Simulation summary

Formula, Symmetry, Method, Largest atomic moment [μB], Magnetisation [T], Size of the spin polarisation at Fermi level [%], Lead of parallel spins over the best other order [meV per magnetic atom]
rhombohedral SnAlCo4Mn2, No. 166, DFT (r2SCAN), 3.11, 1.12, 34, 23